Calculated properties

SevenNet-l3i5 (machine-learned potential) predicts that Sc3S2 (space group R-3m) has a cell volume per atom of 19.4 Å3/atom.
PBEsol gives La2AuNi2 (space group Immm) a N(E) within ~0.2 eV of EF of 0.839 states/eV per atom, a G_Hill of 15.26 GPa, an isotropic Young's modulus in the Voigt–Reuss–Hill (VRH) scheme of 43.29 GPa, a Drude plasma energy ħω_p averaged over directions of 3.658 eV, a (ρλ)_avg over directions of 14.22 10⁻¹⁶ Ω m² and a Poisson's ratio νH in the Hill approximation of 0.418.
HSE06 gives ordered CaIn0.5Ga0.5P (space group P4mm) (at 3 gigapascals) a cell volume per atom of 23.3 Å3/atom.
HSE06 predicts that germanium dioxide (space group P2_1/c) (lattice parameters set to TiO2 values) has a theoretical band gap of 2.88 eV. Experiment gives unstrained GeO2 (rutile, P42/mnm) a band gap of 4.68 eV.